First-principles data

atomic Ta on Al₃Ta(110), Al termination, precovered by 17.2 Al per nm², 1.4 nm² surface supercell by rev-vdW-DF2 (remark: the surface itself rearranges; an adsorbed state may be short-lived) => minimum adsorbate–surface Ta–Al distance 2.60 Å